{"compound": "NiSi2", "system": "B step (close-packed, with a triangular microfacet) on the (111) surface, fluorite structure, unreconstructed, terrace ending in a whole Si-Ni-Si layer, one layer high, from the vicinal (110) surface with terraces 4.4 Å wide, second lowest-energy edge termination in PBEsol at midway chemical potentials, whose least coordinated atom is Ni with 4 neighbours, with 1 fewer Si atom per period than the crystal and its terraces would have", "method": "LDA on rescaled PBEsol geometries", "remark": "rough, as it depends on the slab's thickness; such dipoles came out smaller than the few measured ones", "electric dipole moment of one repeat length of step (positive for work function change ΔΦ < 0) [D]": -0.088}
{"compound": "CoSi2", "system": "non-close-packed step running along [11-2] on the (111) surface, C1 (fluorite) structure, non-reconstructed stepped (132) surface, whole Si-Co-Si sandwich outermost, one-layer steps between 7.5 Å terraces, energetically most favourable edge in PBEsol halfway between the chemical potential limits, edge coordination down to 5 at Si, surplus of 1 Si per step period over crystal and terraces", "method": "GGA-PBEsol", "remark": "such dipoles came out smaller than the few measured ones", "electric dipole moment of one repeat length of step (positive for work function change ΔΦ < 0) [D]": 0.271}
{"compound": "Ru", "space_group": "P63/mmc, no. 194", "system": "step running along [1-210] that results from misorientation towards (10-10) on the (10-11) surface, monolayer-high step on the unreconstructed (20-21) vicinal surface, 8.5 Å wide terraces with closely spaced top two planes, edge termination second lowest in PBEsol energy, with 6-fold coordinated Ru as its least coordinated atom", "method": "LDA on rescaled PBEsol geometries", "remark": "such dipoles came out smaller than the few measured ones", "electric dipole moment of one repeat length of step (positive for work function change ΔΦ < 0) [D]": 0.276}
{"compound": "RuAl", "space_group": "Pm-3m", "system": "step along [1-10] on the (110) surface, unreconstructed, one layer high, from the vicinal (4 4 -1) surface with terraces 11.9 Å wide, second lowest-energy edge termination in PBEsol at midway chemical potentials, whose least coordinated atom is Ru with 7 neighbours, with 0.5 fewer Al atoms per period than the crystal and its terraces would have", "method": "r2SCAN+rVV10 on rescaled PBEsol geometries", "remark": "run without spin, though a magnetic state lies lower; rough, as it depends on the slab's thickness; such dipoles came out smaller than the few measured ones", "electric dipole moment of one repeat length of step (positive for work function change ΔΦ < 0) [D]": -0.016}
{"compound": "MoSi2", "system": "[1-11]-oriented step edge on the (110) face, C11b structure, unreconstructed, one layer high, from the vicinal (2 1 -1) surface with terraces 5.9 Å wide, third lowest-energy edge termination in PBEsol at midway chemical potentials, whose least coordinated atom is Mo with 5 neighbours, with 1 fewer Si atom per period than the crystal and its terraces would have", "method": "GGA-PBEsol", "remark": "such dipoles came out smaller than the few measured ones", "electric dipole moment of one repeat length of step (positive for work function change ΔΦ < 0) [D]": 0.369}